At the DFT (PBEsol) level, Y4HfN5 in I4/m shows a formation energy from the elements of -1.9 eV per atom. According to DD-r2SCANH, V substituting for Cr (site 1 of 2) in AgBiCr2O8 in I-4 (1 in 8) has a net spin magnetic moment per cell of 1 μB. According to DFT (r2SCAN), MnRh$_3$Al$_4$ in P4/mmm has a density of states within about 0.4 eV of the Fermi energy of 0.339 states/eV per atom, a degree of spin polarisation around E$_F$ of 3.88 % and a max. atomic spin moment m$_s$ of 2.733 μB. According to DFT (r2SCAN), a (110)-oriented LaScAl$_2$ surface in P4/mmm (thickness t = 5.0 Å) has a surface energy of 1.0 J/m2. According to hybrid DFT (HSE06), the (100) surface of YCuOSe in P4/nmm (3.8 Å film) has a surface energy of 0.7 J/m2. According to SevenNet-l3i5 (machine-learned potential), Cs$_3$Na$_3$As$_2$ in R$\bar{3}$m has a stiffness matrix element C44 of 6.45 GPa, a ν (Hill average) of 0.307, a longitudinal wave velocity of the polycrystalline aggregate of 2.525 km s⁻¹, a speed of sound (shear waves, polycrystal) of 1.331 km s⁻¹ and a θ$_D$ from the mean sound velocity of 128.1 K. According to hybrid DFT (HSE06), a (101)-oriented Sr$_2$SbBr surface in I4$_1$/amd (thickness t = 17.5 Å) has an E$_{vac}$ − E$_{VBM}$ of 3.3 eV. At the hybrid DFT (HSE06) level, In replacing Si (In$_{\mathrm{Si}}$) in Ba$_2$Pt$_5$Si in I4mm (1/4 substitution) shows a density of states within about 0.4 eV of the Fermi energy of 0.294 states/eV per atom. At the DFT (PBEsol) level, Sc2ZrO in Cmmm shows a speed of sound (shear waves, polycrystal) of 3.255 km s⁻¹ and a θ$_D$ from the mean sound velocity of 420.2 K. According to DFT (LDA), Au$_7$In$_2$Ga$_2$ in C2/m has a density of states within about 0.4 eV of the Fermi energy of 0.285 states/eV per atom. According to DFT (LDA), K$_2$AgCuF$_6$ in I4/mmm has a density of states within about 0.4 eV of the Fermi energy of 0.309 states/eV per atom. At the PET-OMAD-S (machine-learned potential) level, PdCuAu3 in Cm shows a bulk modulus B of 168 GPa. At the TASK level, Hf$_2$FeIn in P4/mmm shows a density of states within about 0.4 eV of the Fermi energy of 0.694 states/eV per atom. According to HSEsol, a (100)-oriented Ba$_2$Si$_3$O$_8$ surface in P2$_1$/c (thickness t = 12.4 Å) has a calculated E$_g$ of 5.4 eV. At the r2SCAN+SOC level, Ca$_2$Pd$_6$Ge$_3$ in P$\bar{6}$2m shows a density of states within about 0.4 eV of the Fermi energy of 0.454 states/eV per atom. At the OFR2 level, Hf$_3$TiBi$_4$ in Pmmn shows a density of states within about 0.4 eV of the Fermi energy of 0.798 states/eV per atom.